## 4H-SiC in P6₃mc, hexagonal, Na replacing C, 4H polytype, hexagonal C site, charge state +3, Na relaxed off-center, resembling a vacancy-interstitial pair
PBEsol (partly with r²SCAN force constants) + T-matrix results
remark: not checked against measurements; the defect's scattering is probably a little low; a weak resonance can come from the cell's size; from a small supercell, whose images affect the defect strongly; rough, as a distortion around the defect is nearly unstable
frequency of resonant phonon scattering: 2.9 THz